When an isolated sheet of HfSSe (space group P3m1) (layer count 5) is calculated with HSE06@PBE, the computed band gap is 1.32 eV.
When an isolated sheet of HfSeTe (space group P2/m) (1L) is calculated with PBE+D3(BJ), the ΔE_f is -0.95 eV per atom.
In the lab, SrTeO3 (phase not stated) shows a density of 4.82 g/cm³. We ran DFT-PBEsol on strontium tellurite (SrTeO3) (space group P21/m) (remark: doubtful) and found that its crystallographic density D_x is 5.408 g/cc and its length of lattice vector c is 6.858 Å.
Measurements on SiO2 (phase not stated) find a mean surface energy of 0.287 J/m². We ran PET-OMat-S (machine-learned potential) on the (001) surface of alpha-cristobalite SiO2 (space group P43212) (8.8 Å film) and found that its E_surf is 1.90 J/m2.
When germanium on the aluminum site (Ge_Al) in BAlN2 (space group P-4m2) (at a (001) biaxial strain of -1% (ordered structure's axes), site fraction 1/8) is calculated with DFT-PBEsol, the substitution energy E_sub is 4.26 eV.
When PbZnS2(010) surface (space group Cm) (slab thickness = 3.7 Å) is calculated with HSE06@PBE, the computed direct band gap is 3.511 eV.
When ilmenite-type LN(0001) surface (space group R-3) (slab thickness = 18.9 Å) is calculated with PBE+D2, the IP is 6.72 eV.
When a (0001)-oriented film of tellurium (Te) (about 14 Å thick, with sulfur in place of the outermost tellurium) is calculated with DFT-PBEsol, the work function Φ is 5.35 eV.
When a (110) film of TiN (about 8 Å thick, with Hf for the outermost Ti) is calculated with DFT-PBE, the work function Φ is 3.64 eV.
We ran DFT-PBE on the (001) surface of Hf2TaC3 (space group I4/mmm) (13.6 Å film) (remark: doubtful: it includes the strain energy of another functional's geometry) and found that its E_surf is 1.71 J/m2.
We ran vdW-DF-cx on HfTi2N3 (space group P-3m1) and found that its density of electronic states g(E) within roughly 0.4 eV on either side of the Fermi level is 0.365 states/eV per atom.
We ran DFT-PBE on MgPbHfTiO6 (space group R3m) and found that its mean electronic dielectric constant ε_∞ is 5.580.
We ran PBE0@PBE on an isolated sheet of In4Te2SeS (remark: doubtful) and found that its EA is 3.73 eV.
When bismuth monotelluride (BiTe) (space group P-3m1) is calculated with DFT (LDA), the computed gap between the highest occupied and lowest unoccupied levels is 0.049 eV.
We ran DFT-PBEsol on SbAsTa2O8 (space group P1) and found that its ΔE_f is -2.22 eV per atom.
When a (11-20) film of GaSb (about 8 Å thick) is calculated with hybrid DFT (HSE06), the EA is 3.65 eV.
We ran DFT (LDA) on monoclinic titanium(II) oxide(010) surface (slab thickness = 6.1 Å) and found that its ⟨d_NN⟩ is 1.980 Å, its distance between the top and bottom atomic planes of the slab is 4.570 Å and its separation of the closest pair of atoms is 1.933 Å.
When a (111) slab of cobalt metal (Co) (space group Fm-3m) (slab thickness = 12.2 Å) is calculated with DFT-PBE, the ⟨d_NN⟩ is 2.451 Å, the distance between the top and bottom atomic planes of the slab is 10.10 Å and the separation of the closest pair of atoms is 2.441 Å.
We ran MACE-MPA-0+D3(BJ) (machine-learned potential) on CaAs2O6 (space group P-31m) and found that its ΔE_f is -2.03 eV per atom.
We ran hybrid DFT (HSE06) on Ca substituting for Sc in wolframite-type ScTaO4 (space group P2/c) (1 in 4) and found that its computed largest energy gap near the Fermi level is 4.995 eV, its computed gap between the highest occupied and lowest unoccupied levels is 0.467 eV, its total magnetization of the cell is 1 μ_B and its maximum site-projected spin moment is 0.331 μ_B.
Measurements on RhSi (P213) find a formation enthalpy of -122.17 kJ/mol. When rhodium monosilicide (RhSi) (space group P21/c) is calculated with DFT-PBE, the ΔE_f is -0.80 eV per atom.
When orthorhombic copper germanium selenide(100) surface (space group Imm2) (slab thickness = 10.1 Å) is calculated with DFT-PBE, the work function Φ is 4.96 eV.
When O3-sodium cobalt oxide(11-20) surface (slab thickness = 10.1 Å) is calculated with hybrid DFT (HSE06), the IP is 4.88 eV.
We ran DFT-PBEsol on PdAuSn6Bi2 (space group P2) and found that its volume is 25.2 A^3/atom.